Task: estimate the rVV10 result for BiIn2SbTe6 (Pm) ((001) biaxial strain, ε = -1.5%) (remark: without LO-TO splitting).
Answer: highest Γ-point phonon frequency 148 cm-1

Task: estimate the HSE12s result for CuHg2BS4 (I-4).
Answer: calculated minimum direct band gap 1.422 eV and harmonic mean of the directional hole effective masses 0.353 m_0

Q: What does DD-RSH-CAM give for FrK2F3 (P-3m1) ([0001] axis strained uniaxially by +2.4%) (remark: doubtful: the differences between the cells may be largely numerical noise or rounding)?
A: The calculated band gap is 10.83 eV.

Q: What does GFN1-xTB (tight binding) give for TiMoSSe3 (P3m1) ((0001)-plane biaxial strain: +1.6%, cell clamped out of plane) (remark: doubtful: it relaxed to a cell whose proportions differ from the given one's by over 8%)?
A: The density of states within about 0.2 eV of the Fermi energy is 0.650 states/eV per atom, the E_strain is 4.835 meV atom⁻¹ and the mean in-plane stress σ_∥ (positive = tensile) is 2.332 GPa.

Q: What does GGA-PBEsol give for FrPdH (Cmcm) (remark: without LO-TO splitting)?
A: The highest Γ-point phonon frequency is 1515 cm-1.

Q: What does HSE give for Cs2RbK3TeS2Se3 (P1)?
A: The atomic volume is 39.9 Å³ per atom.

Q: What does HSE give for PtRh2Cd (Cmmm) (constrained to the PtRh2Zn lattice)?
A: The density of states within about 0.2 eV of the Fermi energy is 0.561 states/eV per atom and the average Fermi velocity is 6.350 10⁵ m/s.

Task: estimate the r²SCAN result for K2H6GeO6 (R-3).
Answer: atomic volume 9.7 Å³ per atom